Computed values

compound & symmetry & case & functional & remark & binding energy for single-H insertion [eV] & relaxation volume of one H interstitial [Å3] \\
\hline
tetragonal Co$_5$Al$_3$ & #123 & H$_{i}$ & r2SCAN & in a cell of 16 atoms & -0.52 & 1.6 \\